Calculated properties

trigonal Co2RhLa6 in P-31m, (11-20) slab, 3.5 Å film; DFT-HSE06; computed band gap: 0.00 eV
hexagonal AuTi4AsN2 in P-6m2, (11-20) slab, 4.6 Å film; DFT-PBEsol; WF: 3.82 eV
titanite-type CaGe2O5 in C2/c, vanadium substitutional on Ca, 1 in 4; DFT-HSE06; computed widest DOS gap near the Fermi level EF: 2.251 eV; computed energy gap between occupied and unoccupied states: 1.998 eV; total spin magnetic moment of the cell: 3 μB; largest local spin magnetic moment μ_spin: 2.399 μB
cubic NiMo3 in Pm-3n; PET-OMat-S (machine-learned potential); atomic volume: 14.5 Å3/atom
monoclinic Ti5MgN6 in C2/m; SevenNet-0 (machine-learned potential); wavenumber of the lowest-lying optical phonon at the Brillouin zone centre (negative if imaginary): 141.8 cm⁻¹
monoclinic La4N2O3 in C2/m, (010) slab, 5.5 Å film; DFT-PBEsol; ionization potential (IP): 2.87 eV
Sc2AlNbO7 in Cm, (010) surface, 8.9 Å film; DFT-HSE06; mean nearest-neighbor separation: 1.833 angstrom; distance between the top and bottom atomic planes of the slab: 7.858 angstrom; closest atom–atom distance: 1.745 angstrom
Mg2CdZnTe4 in R3m, (11-20) surface, 6.7 Å film; r2SCAN+SOC (remark: doubtful: it includes the strain energy of another functional's geometry); surface energy: 0.34 J m-2
chalcopyrite zinc silicon phosphide in I-42d, Sb substitutional on Zn (SbZn), 1 in 10; DFT (LDA); computed widest DOS gap near the Fermi level EF: 0.550 eV; computed energy gap between occupied and unoccupied states: 0.000 eV [experiment: undoped ZnSiP2 (chalcopyrite, I-42d): band gap = 2.05 eV (single crystal, 298 K, approximate value)]
trigonal Sn2TiS2Se4 in P-3m1, Zr substitutional on Ti (ZrTi), 1 in 4; HSE06+D3(BJ); computed widest DOS gap near the Fermi level EF: 0.630 eV; computed energy gap between occupied and unoccupied states: 0.630 eV
monoclinic AgCuPt10 in Cm; TM; density of electronic states g(E) within roughly 0.4 eV on either side of the Fermi level: 1.373 states/eV per atom
hexagonal calcium iridate (CaIrO3) in P6_322, S substitutional on O (SO), 1 in 18; OFR2; density of electronic states g(E) within roughly 0.4 eV on either side of the Fermi level: 0.415 states/eV per atom
monoclinic Y6AsN2S2 in C2/m, Ti substitutional on Y (TiY) (site 1 of 2), 1 in 24; PET-OMAD-S (machine-learned potential); ΔE_sub: 1.36 eV
tetragonal WNb4Si3 in I4/mcm, (101) slab, 9.0 Å film; DFT-HSE06; density of electronic states g(E) within roughly 0.2 eV on either side of the Fermi level: 0.351 states/eV per atom
orthorhombic Pd2Sc5As in Fmmm, neutral Sc vacancy defect (VSc) (11-fold site), 32-atom cell, from the pure elements; DFT-HSE06 (remark: doubtful: it includes the strain energy of another functional's geometry); E_f: 2.39 eV
tetragonal Ni4IrSc5 in P4/mmm, (110) slab, 6.6 Å film; vdW-DF2 (remark: doubtful); density of electronic states g(E) within roughly 0.2 eV on either side of the Fermi level: 0.754 states/eV per atom
TiPtTe4 in P-3m1, Sb substituting for Te (next to 3 Ti), 1 in 16; HSE06+D3(BJ) (remark: doubtful); density of electronic states g(E) within roughly 0.4 eV on either side of the Fermi level: 0.233 states/eV per atom
Rb3AuSn4 in Pmmn, (001) surface, 13.1 Å film; r2SCAN+D3(BJ); CBM depth below vacuum: 3.00 eV
monoclinic SnBa5S6 in C2/m, (010) slab, 6.6 Å film; DFT-HSE06; mean nearest-neighbor separation: 3.038 angstrom; distance between the top and bottom atomic planes of the slab: 4.206 angstrom; closest atom–atom distance: 2.984 angstrom
hexagonal Ga9Co2Ba in P6/mmm, neutral Ga vacancy defect (VGa) (10-fold site), 24-atom cell; DFT-r2SCAN; mean outward relaxation of the nearest neighbours around the defect: -0.042 angstrom; maximum host-atom displacement Δr_max: 0.162 angstrom
hexagonal In3Pd2Sc3 in P-62m, neutral Pd vacancy defect (VPd), 24-atom cell; DFT-r2SCAN; density of electronic states g(E) within roughly 0.4 eV on either side of the Fermi level: 0.599 states/eV per atom
triclinic PdK4P2S8 in P-1, O substitutional on S (OS) (site 4 of 4), 1 in 16; DFT-r2SCAN; a: 6.405 angstrom; b lattice parameter: 6.845 angstrom; c-axis lattice parameter: 9.061 angstrom; avg. dopant–NN distance (2 neighbors): 1.849 angstrom; volumetric strain based on volume per atom: -1.147 %
monoclinic Ga4Ir2Sr3 in C2/m, (010) slab, 4.5 Å film; DFT-PBEsol; mean nearest-neighbor separation: 2.630 angstrom; distance between the top and bottom atomic planes of the slab: 2.767 angstrom; closest atom–atom distance: 2.358 angstrom
hexagonal AlGa2N2P in P6_3mc; DFT (LDA) (remark: doubtful: it includes the strain energy of another functional's geometry); ΔHf: -0.72 eV/atom